TiNb2Cu(110) [P4mm], 4.6 Å film by r²SCAN -> surface energy σ 2.06 J/m²
Ti3FeIr2 [P4/mmm], (101) surface, 8.4 Å film by r²SCAN -> surface energy σ 2.73 J/m²
Ag2Zn8Ga(100) [C2/m], 20.1 Å film by LDA (remark: doubtful: it includes the strain energy of another functional's geometry) -> surface energy σ 1.36 J/m²
Ba2SrPd(010) [Immm], 6.1 Å film by PET-MAD-S 1.6 (machine-learned potential) -> surface energy σ 0.38 J/m²
FeCoSi(10-10) [P-62m], 10.1 Å film by r²SCAN (remark: doubtful) -> surface energy σ 2.57 J/m²
ScPd(110) [Cmcm], 9.4 Å film by PET-OMat-S (machine-learned potential) -> surface energy σ 1.27 J/m²
CaMg2S3 [Immm], (010) surface, 13.5 Å film by HSE -> surface energy σ 0.38 J/m²
SrPtSb(11-20) [P-6m2], 11.3 Å film by LDA (remark: doubtful: it includes the strain energy of another functional's geometry) -> surface energy σ 1.03 J/m²
FeBi2F8(110) [C2/m], 11.5 Å film by HISS (remark: doubtful: it includes the strain energy of another functional's geometry) -> surface energy σ 0.48 J/m²
Mg2NiCu(110) [Fm-3m], 6.5 Å film by optPBE-vdW -> surface energy σ 1.15 J/m²
rocksalt YSe(001), 14.2 Å film by LDA (remark: doubtful: it includes the strain energy of another functional's geometry) -> surface energy σ 0.75 J/m²
PtCu(110) [Pmc2_1], 11.4 Å film by r²SCAN -> surface energy σ 1.99 J/m²